Calculations on rhombohedral WS2 (uniaxial strain ∥ [11-20]: +1%) with r²SCAN0 yield a calculated E_g (direct) of 3.031 eV. Experimentally, unstrained WS2 (3R, R3m) has a smallest direct gap of 2.06 eV (77 K, A exciton transition energy, exciton binding not added).
Calculations on InGaSSe in Pmn2_1 with GGA-PBEsol yield a mean high-frequency relative permittivity of 11.28 and a directionally averaged long-wavelength refractive index of 3.359.
With r²SCAN+rVV10, we obtain for TiRh2 in P63/mmc a formation energy of -0.74 eV atom⁻¹.
Calculations on MgZr3N in Pmmm (uniaxial strain ∥ [100]: -3.6%) with r2SCAN meta-GGA yield a d_max from N to its first coordination shell of 2.232 Å and a mean transverse normal strain of 0.671 %.
Calculations on MgZrO3 in R32 with mBJ yield a calculated E_g (direct) of 4.381 eV.
With PET-OMat-S (machine-learned potential), we obtain for In2Ga3BAs6 in Pmm2 a G_VRH of 34.32 GPa, an aggregate Young's modulus Y (VRH) of 86.93 GPa, a ν_VRH of 0.267, a Vickers hardness (empirical model) of 5.182 GPa, a polycrystalline longitudinal sound velocity of 4.535 km/s and an aggregate shear-wave velocity V_S of 2.559 km/s.
With HISS, we obtain for InGa2Al3As4Sb2 in Cm (uniaxial strain ∥ [100]: -1.5%) a V/N of 25.2 A^3/atom.
Calculations on Nb5Al3 in Cmmm with GGA-PBEsol (remark: without LO-TO splitting) yield a highest-frequency Γ mode without LO–TO splitting of 332 cm^-1.
With GGA-PBEsol, we obtain for AlInGa4P4Sb2 in P1 (remark: doubtful: it relaxed to a cell whose proportions differ from the given one's by over 8%) a V/N of 23.5 A^3/atom.
Calculations on MgScTiCSn in Pmmm with HSE06 hybrid DFT yield a formation energy of -0.53 eV atom⁻¹.
Calculations on MgAgS2O6 in C2/m with SevenNet-l3i5 (machine-learned potential) yield a maximum phonon frequency at Γ (simulation cell) of 1065 cm^-1.
With HSE06 hybrid DFT, we obtain for AlGaP2O8 in C2 a formation energy of -2.52 eV atom⁻¹.
Calculations on Cu2Zn4GeSi in P-6m2 with SOGGA yield a formation energy of 0.10 eV atom⁻¹.
Calculations on BaAgAuSe2 in Cmme with HSE06 hybrid DFT yield a density of 7.706 g cm⁻³, a mean nearest-neighbour (NN) spacing of 2.705 Å, an a-axis lattice constant of 6.154 Å, a unit cell dimension b of 14.48 Å, a unit-cell edge length c of 5.803 Å and an average distance from the Se site to the atoms in its nearest-neighbour shell of 2.450 Å.
Calculations on CsH2N in Cm (+2% biaxial strain in the (100) plane) with r2SCAN meta-GGA yield an a-axis lattice constant of 7.246 Å, a unit cell dimension b of 5.109 Å, a unit-cell edge length c of 4.327 Å, a density of 3.234 g cm⁻³, a mean nearest-neighbour (NN) spacing of 1.512 Å and a minimum first-shell coordination distance d_min of Cs of 2.975 Å. When unstrained CsH2N (tetragonal, P4/nmm) is measured, the density is 3.7 g/cm³ (298 K).
Calculations on In8P3As4Sb in Pm with HSE06 hybrid DFT yield a formation energy of -0.31 eV atom⁻¹.
With r²SCAN+SOC, we obtain for TiCu4ZnAl2 in P4/mmm a formation energy of -0.23 eV atom⁻¹.
Calculations on TaCoCuAl in F-43m with HSE06 hybrid DFT yield a calculated electronic band gap of 0.44 eV.
Calculations on Cu2GeCl6 in R-3 with PET-OMat-S+D3(BJ) (machine-learned potential) yield a lowest Γ-point phonon frequency excluding acoustic modes (imaginary reported as negative) of 57.71 cm^-1.
With HSE06 hybrid DFT, we obtain for LiNi2Au9 in P-3m1 (remark: doubtful: the average over energy may be far from the value at the Fermi level itself, and can even change the other way) an average DOS within approximately ±0.4 eV of the Fermi level of 0.332 states/eV per atom.
Calculations on RbNaCd2P2 in P4mm with optB88-vdW yield a V/N of 26.0 A^3/atom.
With DFT-LDA, we obtain for B4PAs2Sb in Pmm2 an electron effective mass of 0.32 mₑ.
With GFN1-xTB (tight binding), we obtain for Sn3SiGe in R3m a C44 of 16.43 GPa, a maximum phonon frequency at Γ (simulation cell) of 376.3 cm^-1, a mixing energy relative to Sn3Ge2 and Sn3Si2 in the R3m structure of -48.13 meV atom⁻¹, a ν_VRH of 0.361, a Vickers hardness (empirical model) of 2.968 GPa and a polycrystalline longitudinal sound velocity of 4.165 km/s.
Calculations on MgZn2S3 in Cmc21 with HISS+SOC yield a calculated E_g (direct) of 4.247 eV.
Calculations on In5GaP6 in C222 with PET-MAD-S 1.6 (machine-learned potential) yield a formation energy of -0.39 eV atom⁻¹.
With HSEsol, we obtain for Zr4NiGa in I422 a calculated electronic band gap of 0.00 eV.
With SevenNet-l3i5+D3(BJ) (machine-learned potential), we obtain for Cd3SeSTe in C222_1 an aggregate shear-wave velocity V_S of 1.494 km/s and a Debye temperature Θ_D from the average sound velocity of 163.0 K.
Calculations on Fe3PbSb2 in P-6m2 with DFT-LDA (remark: doubtful: it includes the strain energy of another functional's geometry) yield a formation energy of 0.31 eV atom⁻¹.
Calculations on VCo in Pm-3m with DFT-LDA yield a formation energy of -0.06 eV atom⁻¹.
Calculations on Zn5SSe3Te in R3m with vdW-DF3-opt1 yield a formation energy of -0.63 eV atom⁻¹.
Calculations on Cs5AgO2Te in P4/mmm with GGA-PBEsol yield an electron effective mass of 0.49 mₑ.
With GGA-PBEsol, we obtain for SrGa2Bi in P4/mmm a V/N of 25.2 A^3/atom.